Computed values

Sc₃Se₂S (space group Immm) by PET-MAD-S 1.6 (machine-learned potential) -> formation enthalpy -1.93 eV/atom
HfO₂ (space group P4₂/nmc), +1.6% strain along the [110] axis, no transverse cell relaxation by DFT (PBEsol) (remark: doubtful: the result may have an error that comes from the set-up or the analysis) -> average electron effective mass 0.79 m_e
CaGeTe₂ (space group P4/mmm) by DFT (PBEsol) -> calculated E_gap 0.69 eV
BePb₃S₄ (space group I4̄2m) by r2SCAN meta-GGA -> average electron effective mass 0.88 m_e